## α-cristobalite SiO2(101) with 4.9 × 10¹⁴ OCH3 cm⁻², etch step (*O)3Si(OCH3) + HF(g) + NH3(g) → (*O)3SiF + CH3OH(g) + NH3(g) (HF replacing OCH3, with NH3 as the proton's relay), cell area 1.63 nm²
RPBE//r2SCAN+rVV10 results
remark: r2SCAN+rVV10 missed its lab check on barriers; the saddle covers only part of the step
activation barrier relative to the adsorbed reactants: 0.97 eV
transition-state energy relative to the separated reactants: 0.57 eV
transition-state energy relative to the adsorbed products: 1.27 eV
overall energy barrier (largest increase from any state to a subsequent one, including desorption): 0.97 eV